DFT results

Within r2SCAN, Sc$_2$BaO$_4$ in #15 is found to have a bulk modulus of 129 GPa.
Pd$_4$MnTe in #139 was studied in r2SCAN, where its bulk modulus equals 51 GPa.
PdTeO$_4$ in #10 was studied in r²SCAN+rVV10, where its bulk modulus equals 65 GPa.
Within r2SCAN, Ni4SiB in P4/nbm is found to have a bulk modulus of 236 GPa.